DFT results

Q: What does PBEsol give for TlHF2 (R-3m)?
A: The enthalpy of formation is -1.72 eV per atom.

Q: What does LDA give for monoclinic Cd2Pb4S3Se3 (C2) (remark: doubtful: it includes the strain energy of another functional's geometry)?
A: The enthalpy of formation is -0.52 eV per atom.

Task: estimate the HSE06 result for hexagonal Ag5Pd (P-62m).
Answer: enthalpy of formation -0.06 eV per atom

Task: estimate the r2SCAN result for monoclinic Hg2Pb3Se3Te2 (Cm).
Answer: enthalpy of formation -0.38 eV per atom

Q: What does r2SCAN give for tetragonal AlCo2Ni (P4/mmm)?
A: The enthalpy of formation is -0.26 eV per atom.

Task: estimate the PBEsol result for ScCuAg (I4mm).
Answer: enthalpy of formation -0.27 eV per atom

Q: What does PBEsol give for tetragonal BrCs2INa2O (I4mm)?
A: The enthalpy of formation is -1.46 eV per atom.

Task: estimate the r2SCAN result for monoclinic As3La3LuSb3Y2 (Cm).
Answer: enthalpy of formation -1.60 eV per atom